DFT results

Formula, Symmetry, Case, Theory, Remark, Mean electron mass [electron masses], experiment
Ba₅SnS₆, No. 12, -, r2SCAN meta-GGA, doubtful, 0.46, -
CsLaSn₂O₆, No. 123, -, r²SCAN+rVV10, -, 0.21, -
YTaN₂O, No. 99, -, r2SCAN meta-GGA, -, 0.27, -
YScCO, No. 166, -, r2SCAN meta-GGA, -, 0.49, -
SiH₃F, No. 14, +1.5% shear strain between [001] and [010], r²SCAN+D4, -, 0.90, -
BeHgZn2S3Se, Cm, -, HSE06 hybrid DFT, -, 0.19, -
corundum-type Mg₄Ta₂O₉, -, +0.75% biaxial strain in the (0001) plane, DFT (PBEsol), -, 1.01, -
LaSbO₄, No. 88, -, r2SCAN meta-GGA, -, 0.48, -
double perovskite LiLa₂TaO₆, -, at 3 GPa, DFT (PBEsol), -, 2.02, -
C₃H₅NTe₂, No. 2, -, HSE06+D3(BJ), -, 0.97, -
C₄H₅N₃O₅, No. 2, at 3 GPa, HSE06+D3(BJ), doubtful, 3.79, -
InS, No. 58, +1.5% uniaxial strain along [100], HSE06 hybrid DFT, -, 0.51, "unstrained InS (orthorhombic, Pnnm): electron mass = 0.4 m_e"